| compound | space group | case | functional | remark | result |
|---|---|---|---|---|---|
| gas-phase reaction PtCp2 + H2O → PtCp(OH) + CpH | - | - | transition-state theory on ωB97M-V//PBE0-D3(BJ) | not checked against measurements; the saddle lies below the separated products; the barrier from the reactants' complex may be much higher | base-10 logarithm of the per-molecule reaction rate in s⁻¹ at 200 °C and p(co-reactant) = 100 Pa -4.2; base-10 logarithm of the per-molecule reaction rate in s⁻¹ at 300 °C and p(co-reactant) = 100 Pa -3.1; base-10 logarithm of the per-molecule reaction rate in s⁻¹ at 400 °C and p(co-reactant) = 100 Pa -2.3 |
| Ti(HN(CH3)2)Cp(NH) adsorbed on N/Ti-terminated TiN(100) | - | - | rev-vdW-DF2 | - | shortest Ti-N distance (adsorbate Ti, surface N) 2.05 Å; shortest bond from adsorbate Ti to surface Ti 2.84 Å; shortest N-Ti distance (adsorbate N, surface Ti) 2.04 Å; longest titanium-nitrogen bond length in the adsorbate 2.36 Å; longest carbon-nitrogen bond length in the adsorbate 1.49 Å; longest titanium-carbon bond length in the adsorbate 2.45 Å |
| SiH2I2 adsorbed on hydroxylated wurtzite ZnO(10-10), with 3.0 terminal OH, 3.0 bridging OH and 3.0 H2O per nm² | - | coverage 0.75 per nm², reacted: split into SiOH3I (with OH from the surface, unbound) and I (on Zn), 1 I-Si bond opened | HSE06-D3//r2SCAN+rVV10 | not checked against measurements; other products may be lower | reactive adsorption energy relative to the gas-phase molecule (negative = exothermic) -2.25 eV |
| cubic silver | Fm$\bar{3}$m | slip by 1/6[11$\bar{2}$] on the (111) plane, beside an intrinsic fault, as in twinning | r²SCAN | - | magnitude of the slip vector 1.676 Å |